At the strained cells' levels (r²SCAN, without spin-orbit coupling) level, Ba3AlN3 [P21/c] (temperature: 900, bands: hse06, carriers: electrons, doping: 19) shows a conduction-band deformation potential of 2.8 eV.